First-principles data

When an O atom (bonded to 1 In, 1 Ga and 1 Zn; 2.88 Å from the defect) at interstitial H (charge -1; as a hydroxyl; nearest metals Zn at 2.5 Å, Zn at 2.5 Å, Zn at 3.2 Å, Ga at 3.6 Å and In at 3.6 Å) in low-density amorphous InGaZnO₄ (4.75 g/cm³) is calculated with HSE06 on r²SCAN geometries (remark: such values missed their lab check; a learned potential made the glass; metals trap two of the electrons, and in HSE06 such forms are almost never as stable as charge +1), the quadrupole coupling C_Q of ¹⁷O is 3.64 MHz. We ran LAK on r²SCAN geometries on an O atom (bonded to 3 In; to 4 In without the defect; 3.80 Å from the defect) at an O vacancy (charge +2; the missing O was bonded to 3 In; nearest metals In at 2.3 Å, In at 2.3 Å, In at 2.5 Å, In at 3.1 Å and In at 3.2 Å) in amorphous In-Ga-Zn oxide (In:Ga:Zn = 10:1:1) (remark: such values missed their lab check; a learned potential made the glass; the sign means little, as η is near 1) and found that its quadrupole coupling C_Q of ¹⁷O is -3.89 MHz. When an O atom (of a hydroxyl; neighbours In at 2.21 Å (which has 6 O), In at 2.28 Å (6 O); H at 0.967 Å; 0.97 Å from the defect) at an O vacancy holding two H (charge +2; as one H on metal and a hydroxyl; the missing O was bonded to 2 In and 2 Zn; nearest metals In at 2.0 Å, Zn at 2.1 Å, In at 2.7 Å, Zn at 3.3 Å and Zn at 3.4 Å) in amorphous InZnO_x (In/Zn = 2/1) is calculated with DFT (r2SCAN) (remark: such values missed their lab check; a learned potential made the glass), the quadrupole coupling C_Q of ¹⁷O is -6.31 MHz and the field-gradient asymmetry η is 0.36. When an O atom (bonded to 1 In, 1 Ga and 1 Zn at 1.85 to 2.09 Å) in a-In–Ga–Zn–O with cation ratio In:Ga:Zn = 1:1:2 (quenched, defect-free, sample ID 4) is calculated with LAK on r²SCAN geometries (remark: such values missed their lab check; a learned potential made the glass), the quadrupole coupling C_Q of ¹⁷O is 4.93 MHz.